First-principles data

rocksalt SiC (#225); PBE; elastic constant C44: 314.5 GPa
monoclinic Mg2ScGa3O8 (magnesium scandium gallium oxide) (#8), (001)-plane biaxial strain: +1.5%; r2SCAN (remark: doubtful); hole effective mass (harmonic mean over directions): 1.183 m_0